Calculations on monoclinic CaLaCoPtO₆ (Pc) (wavelength: 193) with HSE06 with independent particles, at long wavelengths yield a long-wave refractive index by independent particles on HSE06's bands of 2.44 and a long-wave birefringence by independent particles on HSE06's bands of 0.027.
Calculations on orthorhombic CuAsTe (Pnma) with HSE06 yield a net moment of 0.00 μB/atom.
Calculations on the (0 0 1) surface of tetragonal CsHfO₂F (P4/mmm) with r²SCAN+rVV10 yield a surface energy of 0.73 J/m2.
With HSE06, we obtain for cubic TaIrGe (F-43m) a net moment of 0.00 μB/atom.
With r2SCAN, we obtain for the (0 0 1) surface of tetragonal Sc₃C₄ (P4/m) a surface energy of 1.54 J/m2.
With Boltzmann equation in PET-MAD, on a structure that the potential relaxed and DFT didn't, we obtain for zinc-blende BeS (temperature: 300, grain: 20) a mean lattice thermal conductivity at 300 K by the Boltzmann equation in a learned potential of 162.87 W/(m K), a lattice thermal conductivity in its best direction at 300 K by the Boltzmann equation in a learned potential of 162.87 W/(m K), a lattice thermal conductivity in its worst direction at 300 K by the Boltzmann equation in a learned potential of 162.87 W/(m K), a ratio of the best direction's lattice thermal conductivity to the worst's at 300 K by the Boltzmann equation in a learned potential of 1.00, a mean lattice thermal conductivity with one isotope of each element at 300 K by the Boltzmann equation in a learned potential of 176.90 W/(m K) and a mean width of the phonons, as a share of their frequency, at 300 K by the Boltzmann equation in a learned potential of 0.32 %.
Calculations on the (2 1 1) surface of cubic TiPt₂Zn (Fm-3m) with r2SCAN yield a work function of 4.23 eV.
With r2SCAN, we obtain for orthorhombic NaC₆ (Pmmm) a shear modulus of 83 GPa and a Young's modulus of 202 GPa.